Simulation summary

Task: estimate the r2SCAN+rVV10//rev-vdW-DF2 result for SiH3CH3 adsorbed on Ni-terminated δ-Ni2Si(100) (axes b < a < c) precovered with 22.9 Ni per nm² (1.05 nm² cell) (remark: the same calculation in rev-vdW-DF2 missed its lab check on clean surfaces; may include the slab's own magnetism; an adsorbed state may be short-lived; it may split as it lands).
Answer: adsorption energy, with more negative values meaning stronger binding -1.84 eV and adsorption energy penalty vs. the clean surface (positive = weaker binding) 0.26 eV

Task: estimate the PBE0-D3(BJ)/SMD//B3LYP-D4 result for HF attack on a SiF3-OSi(OH)3 cluster representing SiO2 with Si–O bond rupture in aqueous medium (2 further explicit waters, etchant at 1 mol/L, associative path) (remark: this method missed its lab check).
Answer: activation free energy at 25 °C (largest rise from the reactants or any earlier minimum) 46.9 kJ mol⁻¹ and per-bond log10 TST rate (rate in s⁻¹) for 1 M etchant at T = 25 °C 4.6

Task: estimate the optB86b-vdW on r2SCAN geometries result for antimony impurity atoms dissolved in niobium trialuminide (NbAl3) [I4/mmm] (rich limits set by the pure elements or spontaneous vacancies, ignoring other compounds) (remark: the same calculation in r2SCAN missed its lab check).
Answer: equilibrium activation energy for diffusion by the Al vacancy mechanism, relative to its most stable site (Nb-rich limit) 1.89 eV and activation energy for Al-vacancy-mediated diffusion at equilibrium under Al-rich conditions, referenced to the most stable site 2.45 eV

Q: What does r2SCAN on HSE06 geometries give for Ca on Al's site next to interstitial H in alpha-Al2O3 [R-3c] (charge -1, spin 1/2, about C1 symmetry, nucleus: H with 2 Al at 1.91 to 1.99 Å and 6 O at 1.98 to 2.15 Å, part of the defect and with the most spin) (remark: this charge is never the stable one)?
A: The isotropic component of the ¹H hyperfine tensor is 1428 MHz, the T(¹H) (A∥ = A_iso + 2T) is 7.54 MHz and the Voronoi atomic spin population ρ is 0.653 electrons.

Task: estimate the r2SCAN on HSE06 geometries result for Se_Si–Te_Si in c-silicon (charge +1, spin 1/2, about C3v symmetry, nucleus: Si with 4 Si at 2.35 to 2.36 Å, 3.68 Å from the atom with the most spin, mean of 6 alike) (remark: probably depends on the cell's size; sensitive to the k-mesh).
Answer: Voronoi atomic spin population ρ 0.011 electrons

Q: What does LAK on r2SCAN geometries give for an O atom (bonded to 3 Ga at 1.83 to 1.96 Å) in a-In–Ga–Zn–O with cation ratio In:Ga:Zn = 2:3:1 (defect-free, quenched sample 3) (remark: such values missed their lab check; a learned potential made the glass)?
A: The ¹⁷O quadrupolar coupling constant C_Q is 3.89 MHz.

Q: What does r2SCAN+rVV10//rev-vdW-DF2 give for the elementary step RuCl(CO)3* → Ru(CO)3* + Cl* at the Al/Ru-terminated (110) surface of RuAl (remark: the same calculation in rev-vdW-DF2 missed its lab check; the slab's lower magnetic state isn't used)?
A: The activation energy from the adsorbed reactant is 0.61 eV.

Q: What does ωB97M-V/SMD//B3LYP-D4 with 12 explicit outer waters and a learned potential's vibrations give for the aqueous conversion of [Cu(H2P2O7)(H2O)2]⁻ (seesaw, singlet, ligand bound by 2 phosphoryl O, protonated at phosphoryl O ×2) to [Cu(H2P2O7)(H2O)]⁻ (trigonal planar, singlet, ligand bound by 2 phosphoryl O, protonated at phosphoryl O ×2) (balanced by liquid water; ligand, in any protonation state: pyrophosphate) (remark: not checked against measurements; unsure by about 10 kJ/mol)?
A: The standard Gibbs energy change (ΔG°, 25 °C) is 6.0 kJ mol⁻¹.

Task: estimate the DD-RSH-CAM result for interstitial Pd in GaAl7N8 [Cm] (an ordered alloy) (remark: a lower state may be missing; not converged with the cell's size; this method missed its lab check on levels).
Answer: ZPL position for electron capture by a center of charge +1 3.59 eV, lattice relaxation energy for electron capture by the +1 charge state 0.84 eV, peak photon energy emitted if electron capture by the +1 charge state is radiative 2.75 eV and free-to-bound emission linewidth at room temperature (electron capture in charge state +1) 0.62 eV

Q: What does r2SCAN+rVV10 give for a C atom (in C4H9S; bonded to 2 H, C and S) of reacted BuSH (split into C4H9S (on Si) and H (on Si)) on bare NiSi(010), in the setting Pnma, whose b is the shortest axis (coverage 0.89 per nm²) (remark: the thin slab distorts; the surface is metastable, as it has a lower form; other products may be lower)?
A: The shortest C–H bond is 1.09 Å, the C-H bond length (max) is 1.10 Å, the internuclear distance of the carbon-carbon bond is 1.52 Å, the C-S bond distance is 1.84 Å and the z − z(top heavy atom of the adsorbate-free surface) is 2.7 Å.

Q: What does finite-field PBEsol give for those unreacted Ge-H bonds that were held in place (4 per cell) around the step S-H* + SiMe3(NMe2) → S-SiMe3* + HNMe2 on Ge(100)-(2×1), with one SH and one H on each dimer, and every SH on the same side of the row (1.3 nm² cell) (remark: not checked against measurements; each bond is taken as a local mode)?
A: The pre-reaction IR intensity summed over their stretching modes, with the field perpendicular to the surface is 37 km/mol.

Q: What does PBE0-D3(BJ) on r2SCAN+rVV10 geometries give for the reaction Zr-O + HBr → Zr-Br + H-O of one molecule with one Zr-O bond in a-Zr2Al2O7 (at one 2.17 Å bond picked for a low transition state and for a low product, with the attacked Zr bonded to 7 O, and the leaving O to 1 Al and 2 Zr at angles of 99° and 138° to the bond) (remark: a learned potential made the glass; the molecule falls apart with no barrier; the attacked bond doesn't fully break)?
A: The calculated Eg(Γ) of the product cell is 5.67 eV.

Task: estimate the HSE06 at r2SCAN's lattice result for Nb_Zr–Si_Zr in monoclinic zirconia [P21/c] (charge 0, C1 symmetry, local vibrational mode: the 2nd highest of 2, mainly a stretch of O-Si) (remark: its lab check passed, but had no case like this).
Answer: wave number within the harmonic approximation 880 cm^-1

Q: What does r²SCAN give for an extra Ar atom in amorphous W2N (in one cell, at the most stable site, with nearby atoms N 2.49, W 2.51, N 2.59, N 2.75, N 2.85, N 2.87, W 2.94, W 3.10, W 3.12, W 3.14 Å away, without zero-point energy) (remark: not checked against measurements; a cell of the glass isn't fully settled; a most stable site has a host atom moved to another place, and a lower one may have been missed; a learned potential made the glass)?
A: The solution energy at the most stable site per atom, relative to Ar gas is 3.94 eV.

Task: estimate the rev-vdW-DF2 result for SiH2Cl2 adsorbed on Si-terminated Mo3Si(110) precovered with 17.7 Mo per nm² (1.35 nm² cell) (remark: an adsorbed state may be short-lived; it may split as it lands).
Answer: minimum adsorbate–surface Cl–Mo distance 2.58 Å, longest Cl–Si bond in the adsorbed species 2.15 Å and d_Si–H of the adsorbed species 1.49 Å

Task: estimate the r2SCAN+rVV10 result for Ba-substituted m-phase Hf0.5Zr0.5O2 (P21/c) with a Ba cation fraction of 6.25% and a compensating O-vacancy fraction of 3.12% (clamped to the polar phase's (001) plane at 0% biaxial strain, in its own lowest orientation, one quasi-random Hf15Zr15Ba2O62 cell).
Answer: Q_Bader(Ba), mean 1.54 e, Q_Bader(Hf), mean 2.71 e, Q_Bader(Zr), mean 2.67 e and Q_Bader(O), mean -1.35 e

Q: What does RPBE on r2SCAN+rVV10 geometries give for a shorted capacitor of wurtzite Al0.86B0.14N (0001) between N-ended WN(0001) electrodes (8 cation planes thick, ordered alloy with zigzag chains of the rarer cation, NiAs-type WN strained to fit the film, abrupt single-domain model) (remark: not checked against measurements; the electrode is strained by up to 5.5%; an electrode reconstructed)?
A: The normal component of the electric field within the film (negative if directed against the polarisation) is 2.7 MV/cm.

Q: What does ωB97M-V//ωB97X-D3(BJ) give for the gas-phase ligand-exchange reaction Ti(CH3)Cl3 + Zn(C2H5)2 → Ti(C2H5)(CH3)Cl2 + Zn(C2H5)Cl (remark: not checked against measurements)?
A: The 298 K reaction enthalpy is -0.2 kJ mol⁻¹, the reaction Gibbs free energy (T = 100 °C, p = 1 bar) is -4.1 kJ mol⁻¹, the reaction Gibbs free energy (T = 200 °C, p = 1 bar) is -5.0 kJ mol⁻¹, the reaction Gibbs free energy (T = 300 °C, p = 1 bar) is -5.9 kJ mol⁻¹ and the reaction Gibbs free energy (T = 400 °C, p = 1 bar) is -6.8 kJ mol⁻¹.

Q: What does r2SCAN ΔSCF give for an O atom (bonded to 4 Hf at 2.14 to 2.25 Å; 3.6 Å from the defect's centre; 4.2 Å into the monoclinic HfO2(010) from the electrode's outer plane) at F on O's site (2.4 Å into the monoclinic HfO2(010) from the electrode's outer plane) in a stack of m-HfO2(010) sandwiched by Pt(111) electrodes (remark: atoms' shifts narrowly missed their lab check; one small model of the interface; the oxide's binding energies are probably too high)?
A: The O 1s BE (vs. EF, calibrated to one measured line) is 530.36 eV.

Q: What does RPBE at r2SCAN's lattice give for Be_Ga–Va_As in CuAu-I ordered InGaAs2 (In and Ga in alternate (001) planes (the real alloy is mostly random), charge 0, Cs symmetry, local vibrational mode: the 2nd highest of 3)?
A: The ω_harm (64-site cell, 1 k-point) is 554 cm^-1.

Task: estimate the ωB97X-D3(BJ) result for the entrance-channel complex of the gas-phase Sc(CH3O)2Cl + CH3OH → Sc(CH3O)3 + HCl protolysis (singlet).
Answer: r_Sc–Cl (bond cleaved in the reaction) 2.38 Å, Sc–Cl Mayer BO (bond cleaved in the reaction) 0.86, r_H–O (bond cleaved in the reaction) 0.97 Å, H–O Mayer BO (bond cleaved in the reaction) 0.92, r(Sc–O) for the bond made in the reaction 2.21 Å and Sc-O Mayer bond order (bond formed by the reaction) 0.30

Task: estimate the RPBE result for Ti diffusion along the coincidence interface of Ir(111) with N-terminated TiN(111) (matched at 16:13 surface cells, rotated by 13.9°, TiN strained by 0.8% and 0.8%) (remark: the same calculation in r2SCAN missed its lab check; an idealized interface).
Answer: Em^[-101] (Ti interstitial/interstitialcy) 2.19 eV and Em^[1-21] (Ti interstitial/interstitialcy) 2.19 eV

Q: What does r2SCAN+rVV10 give for the etch step (*As)2(*AsBr)GaBr → the surface without it + GaBr(g) (GaBr leaving; once the site has reacted with 1 Br2) on bare GaAs(110) (1.35 nm² cell) (remark: not checked against measurements; a spin crossing wasn't calculated; it's only for a move to another site; the saddle may be that of another motion)?
A: The largest forward energy span between any two states of the reaction profile, including desorption is 2.73 eV.

Task: estimate the r²SCAN result for germanium nitride (Ge3N4) [P63/m] (β-Si3N4-type structure, in tension along [2-1-10], other stresses relaxed).
Answer: ρv² of the slowest elastic wave at 17.5% elongation 36.4 GPa